With HSE06+D3(BJ), we obtain for Zr2PtS4Se2 (P3m1) a theoretical direct band gap of 1.308 eV, a directional harmonic mean hole mass ⟨1/m_h*⟩⁻¹ of 0.646 m₀, an isotropic shear modulus μ (Hill approximation) of 35.85 GPa, a Young's modulus (Voigt–Reuss–Hill average) of 87.08 GPa, a C11 of 162.4 GPa and a C12 of 36.72 GPa.